We ran DFT (LDA) on monoclinic Al3Fe2Ga3 [P2/m] and found that its calculated smallest valence-to-conduction band gap at the same k-point is 0.613 eV.